Computed values

GaNbO₆Sr₂ [R-3m, rhombohedral] / r²SCAN+rVV10 / highest hole effective mass in any crystal direction: 36.08 m₀ / energy separation to the next band at the valence band maximum: 0.07 eV / minimum interband spacing to the next-higher band over near-edge electron states: 0.14 eV / minimum energy spacing between the highest and second-highest valence bands near the band edge: 0.02 eV / energy separation between the CBM and the opposite-spin conduction band edge: 0.00 eV / energy separation between the VBM and the opposite-spin valence band edge: 0.00 eV